Computed values

Formula & Space group & System & Method & Remark & Formation energy [eV] \\
\hline
tetragonal Ge$_{3}$C & P$\bar{4}$m2 & neutral vacant Ge site (Vac$_\text{Ge}$) (next to 2 C and 2 Ge), 32-atom supercell, Ge-rich conditions & DFT (PBE) & - & 0.80 \\
Hf2ZrMoPb2 & C2/m & neutral Pb-on-Hf antisite, 36-atom cell, from the pure elements & PW91 & doubtful: it includes the strain energy of another functional's geometry & 2.08 \\